First-principles data

crystal	theory	remark	bond dissociation energy at 0 K [eV]
the gas-phase dissociation Si(SiH3)F → SiF + SiH3	PBE0-D3(BJ)//ωB97X-D3(BJ)	not checked against measurements	2.34